First-principles data

| crystal | space group | case | theory | work function [eV] |
|---|---|---|---|---|
| MnCo4Ga5 | P4/mmm | (001) surface, ending in Ga over Co, Ga, Co, Ga, Co, Ga and Co | r²SCAN | 3.99 |
| Mn3Fe3Ga2 | No. 47 | (001) facet, top layer MnGa, then 2 Fe | r²SCAN | 4.58 |
| CuS2 | Pa-3 | (110) surface, ending in S over Cu2S2 | r²SCAN | 5.42 |
| PuIr2Si2 | No. 129 | (100) facet, top layer PuIr2Si2, then PuIr2Si2 | r²SCAN | 4.21 |
| Sr2LaPt | No. 129 | (100) facet, top layer Sr2LaPt, then Sr2LaPt | r²SCAN | 2.68 |
| ScNi2Si2 | No. 139 | (103) facet, top layer Ni, then Si | r²SCAN | 4.43 |
| anti-Th3P4-type Y4Sb3 | - | (110) facet, top layer half a layer of Y, then Sb | r²SCAN+rVV10 | 3.08 |
| Ca2YGa8 | No. 71 | (010) facet, top layer Ca2YGa8, then Ca2YGa8 | r²SCAN | 3.58 |
| C15 ZrW2 | - | (100) facet, top layer half a layer of W, then Zr | r²SCAN | 3.94 |
| Mg4ZrAg | No. 123 | (001) facet, top layer Mg, then Ag | r²SCAN | 3.05 |
| Ca12Zn5In | No. 71 | (011) facet, top layer Ca, then Zn | r²SCAN | 2.73 |
| Ti6Ge5 | Ibam | (010) surface, ending in Ge over Ti | r²SCAN | 4.77 |